First-principles data

Crystal; System; Theory; Remark; Result
(010) surface of polar orthorhombic (Pmn21) HfO2; bare, lowest termination found; r2SCAN+rVV10; not checked against measurements; surface energy 1.28 J/m²
(Be, Ti)-codoped w-AlN with Be on 25% and Ti on 25% of cation sites; stress-free, one quasi-random Al24Be12Ti12N48 cell, single domain; HSE; "not checked against measurements; linear only in small strains"; "piezoelectric coefficient e33 2.43 C/m2; piezoelectric coefficient e31 -0.24 C/m2; piezoelectric coefficient e15 0.05 C/m2; piezoelectric stress constant e31,f of a clamped thin film -1.78 C/m2"
the product complex of the gas-phase ligand exchange GaF3 + SiH2Cl2 → GaHF2 + SiHCl2F; singlet; ωB97X-D3(BJ); -; "Si-F bond distance (bond that forms during the reaction) 1.64 Å; Mayer bond order of the Si–F bond formed in the reaction 0.93"
aqueous equilibrium [HfCl(H2O)7]³⁺ + Cl⁻ ⇌ [HfCl2(H2O)5]²⁺ + 2 H2O; -; r2SCAN-D4/SMD//B3LYP-D4 with 12 explicit outer waters; "the same calculation in ωB97M-V/SMD missed its lab check; the method's mean absolute error on like measurements is 1.9 log units"; log10 of the association constant at 25 °C 1.4
H_i in amorphous InGaZnO4 with a low mass density of 5.53 g/cm³; mean over 3 sites with 1 Ga around the site; HSE; "a learned potential made the glass; not checked against measurements; in r2SCAN it would probably ionise first at some sites"; lowest saddle-point energy relative to the initial site for one H hop between metals, q = -1 0.97 eV
α-cristobalite SiO2(101) with 4.9 Q3 silanols per nm²; "etch step (*O)2(*S)SiF + HCl(g) → (*O)(*S)SiClF + *OH (HCl breaking the Si-O back bond; S in place of one of the site's O neighbours), 1.63 nm² cell"; transition-state theory on r2SCAN+rVV10; this method missed its lab check on barriers; "log10 of the rate of passing over the activation barrier in s⁻¹ per available site, gas reactant at 1 Torr, 25 °C -18.6; log10 of the rate of passing over the activation barrier in s⁻¹ per available site, gas reactant at 1 Torr, 250 °C -9.6; log10 of the rate of passing over the activation barrier in s⁻¹ per available site, gas reactant at 1 Torr, 600 °C -4.7; log10 of the rate coefficient in s⁻¹ for crossing the activation barrier from the adsorbed state, 25 °C -13.8; log10 of the rate coefficient in s⁻¹ for crossing the activation barrier from the adsorbed state, 250 °C -2.7; log10 of the rate coefficient in s⁻¹ for crossing the activation barrier from the adsorbed state, 600 °C 3.2"
amorphous oxide of In and Ga in the atomic ratio 3:1; O atom (bonded to 1 In and 2 Ga at 1.86 to 2.14 Å), defect-free, quenched sample 3; r2SCAN with semicore states; "such values missed their lab check; a learned potential made the glass"; C_Q (e²qQ/h) of ¹⁷O 4.90 MHz
dissociative electron capture by P(NH2) to form P + NH2⁻ in the gas phase; -; B2GP-PLYP-D3(BJ)//ωB97X-D3(BJ); "not checked against measurements; a ground state's spin is unsure"; thermodynamic threshold energy at 0 K 2.43 eV